r²SCAN+rVV10 gives K2CuBr3 in Pnma, orthorhombic an average on-site harmonic force constant for potassium of 31 N/m, an average on-site harmonic force constant for copper of 42 N/m and an average on-site harmonic force constant for bromine of 51 N/m. r²SCAN+rVV10 gives scandium chloride in R-3, rhombohedral an average on-site harmonic force constant for scandium of 171 N/m and an average on-site harmonic force constant for chlorine of 83 N/m. r2SCAN predicts that marcasite lithium superoxide in Pnnm, orthorhombic has an average on-site harmonic force constant for lithium of 55 N/m and an average on-site harmonic force constant for oxygen of 279 N/m. r2SCAN gives stenonite (Sr2Al(CO3)F5) an average on-site harmonic force constant for strontium of 119 N/m, an average on-site harmonic force constant for aluminum of 396 N/m, an average on-site harmonic force constant for carbon of 909 N/m, an average on-site harmonic force constant for oxygen of 403 N/m and an average on-site harmonic force constant for fluorine of 133 N/m. r2SCAN gives Ba2AgF8 in Immm, orthorhombic an average on-site harmonic force constant for silver of 464 N/m, an average on-site harmonic force constant for barium of 102 N/m and an average on-site harmonic force constant for fluorine of 89 N/m. r2SCAN predicts that BaPd2As2 in I4/mmm, tetragonal has an average on-site harmonic force constant for barium of 79 N/m, an average on-site harmonic force constant for palladium of 84 N/m and an average on-site harmonic force constant for arsenic of 103 N/m. r2SCAN predicts that alpha-AgSbS2 in C2/c has an average on-site harmonic force constant for silver of 57 N/m, an average on-site harmonic force constant for antimony of 139 N/m and an average on-site harmonic force constant for sulfur of 109 N/m. r²SCAN+U predicts that perovskite GdVO3 has an average on-site harmonic force constant for gadolinium of 208 N/m, an average on-site harmonic force constant for vanadium of 322 N/m and an average on-site harmonic force constant for oxygen of 188 N/m. r2SCAN gives Y2CrO6 in C2/c an average on-site harmonic force constant for yttrium of 184 N/m, an average on-site harmonic force constant for chromium of 1017 N/m and an average on-site harmonic force constant for oxygen of 234 N/m. r2SCAN gives K6CuSi2O8 in P-1, triclinic an average on-site harmonic force constant for potassium of 47 N/m, an average on-site harmonic force constant for copper of 245 N/m, an average on-site harmonic force constant for silicon of 710 N/m and an average on-site harmonic force constant for oxygen of 240 N/m. r²SCAN+rVV10 gives ZnH2Cl2 in P4_2/mmc, tetragonal (remark: At 298 K the displacement of H is too large for harmonic theory to hold) an average on-site harmonic force constant for zinc of 125 N/m, an average on-site harmonic force constant for hydrogen of 194 N/m and an average on-site harmonic force constant for chlorine of 92 N/m. r2SCAN predicts that YRh3Si2 in Imma has an average on-site harmonic force constant for yttrium of 87 N/m, an average on-site harmonic force constant for rhodium of 211 N/m and an average on-site harmonic force constant for silicon of 200 N/m. r2SCAN predicts that ZrSn2O6 in P-31m, trigonal has an average on-site harmonic force constant for zirconium of 281 N/m, an average on-site harmonic force constant for tin of 433 N/m and an average on-site harmonic force constant for oxygen of 211 N/m. r2SCAN gives Sc2SiS in R-3m, rhombohedral an average on-site harmonic force constant for scandium of 120 N/m, an average on-site harmonic force constant for silicon of 150 N/m and an average on-site harmonic force constant for sulfur of 116 N/m. r²SCAN+rVV10 predicts that Sr4SeS3 in C2/m has an average on-site harmonic force constant for strontium of 85 N/m, an average on-site harmonic force constant for selenium of 86 N/m and an average on-site harmonic force constant for sulfur of 78 N/m. r²SCAN+U gives FeScIrO6 in P-31c an average on-site harmonic force constant for iron of 141 N/m, an average on-site harmonic force constant for scandium of 227 N/m, an average on-site harmonic force constant for iridium of 682 N/m and an average on-site harmonic force constant for oxygen of 211 N/m. r2SCAN predicts that sulvanite Cu3VS4 in P-43m, cubic has an average on-site harmonic force constant for copper of 96 N/m, an average on-site harmonic force constant for vanadium of 374 N/m and an average on-site harmonic force constant for sulfur of 172 N/m. r²SCAN+rVV10 gives Mg2GeI6 in P-31m, trigonal an average on-site harmonic force constant for magnesium of 54 N/m, an average on-site harmonic force constant for germanium of 60 N/m and an average on-site harmonic force constant for iodine of 54 N/m. r2SCAN gives A-type dysprosia an average on-site harmonic force constant for dysprosium of 260 N/m and an average on-site harmonic force constant for oxygen of 176 N/m. r2SCAN gives La4N2S3 in C2/c, monoclinic an average on-site harmonic force constant for lanthanum of 154 N/m, an average on-site harmonic force constant for nitrogen of 148 N/m and an average on-site harmonic force constant for sulfur of 76 N/m. r²SCAN+rVV10 gives ZrTeSe4 in P2/m, monoclinic an average on-site harmonic force constant for zirconium of 128 N/m, an average on-site harmonic force constant for tellurium of 119 N/m and an average on-site harmonic force constant for selenium of 93 N/m. r2SCAN gives Ho3ScO6 in R-3, rhombohedral an average on-site harmonic force constant for holmium of 271 N/m, an average on-site harmonic force constant for scandium of 260 N/m and an average on-site harmonic force constant for oxygen of 181 N/m. r²SCAN+rVV10 gives USb2O6 in C2/m, monoclinic an average on-site harmonic force constant for uranium of 646 N/m, an average on-site harmonic force constant for antimony of 288 N/m and an average on-site harmonic force constant for oxygen of 201 N/m. r²SCAN+U gives ZnMnO(PO4) in C2/c an average on-site harmonic force constant for zinc of 163 N/m, an average on-site harmonic force constant for manganese of 326 N/m, an average on-site harmonic force constant for phosphorus of 958 N/m and an average on-site harmonic force constant for oxygen of 316 N/m. r2SCAN predicts that YCuZnP2 in P3m1, trigonal has an average on-site harmonic force constant for yttrium of 127 N/m, an average on-site harmonic force constant for copper of 57 N/m, an average on-site harmonic force constant for zinc of 91 N/m and an average on-site harmonic force constant for phosphorus of 152 N/m. r2SCAN gives Cu2CdGeTeS3 in Cm, monoclinic an average on-site harmonic force constant for copper of 58 N/m, an average on-site harmonic force constant for cadmium of 84 N/m, an average on-site harmonic force constant for germanium of 203 N/m, an average on-site harmonic force constant for tellurium of 139 N/m and an average on-site harmonic force constant for sulfur of 136 N/m. r2SCAN predicts that BeGeP2 in I-42d, tetragonal has an average on-site harmonic force constant for beryllium of 148 N/m, an average on-site harmonic force constant for germanium of 233 N/m and an average on-site harmonic force constant for phosphorus of 212 N/m. r2SCAN predicts that Tb2Pd2Pb in P4/mbm, tetragonal has an average on-site harmonic force constant for terbium of 84 N/m, an average on-site harmonic force constant for palladium of 71 N/m and an average on-site harmonic force constant for lead of 64 N/m. r²SCAN+rVV10 predicts that magnesium chloride diammoniate in Imma, orthorhombic has an average on-site harmonic force constant for magnesium of 122 N/m, an average on-site harmonic force constant for nitrogen of 810 N/m, an average on-site harmonic force constant for hydrogen of 271 N/m and an average on-site harmonic force constant for chlorine of 58 N/m. r2SCAN gives CaFeOSe in Cmc21 an average on-site harmonic force constant for calcium of 95 N/m, an average on-site harmonic force constant for iron of 162 N/m, an average on-site harmonic force constant for oxygen of 178 N/m and an average on-site harmonic force constant for selenium of 94 N/m. r2SCAN predicts that NaHF2 in Pnnm has an average on-site harmonic force constant for sodium of 64 N/m, an average on-site harmonic force constant for hydrogen of 105 N/m and an average on-site harmonic force constant for fluorine of 136 N/m. r²SCAN+rVV10 gives Sr3Te2S in I4/mmm, tetragonal an average on-site harmonic force constant for strontium of 70 N/m, an average on-site harmonic force constant for tellurium of 80 N/m and an average on-site harmonic force constant for sulfur of 50 N/m.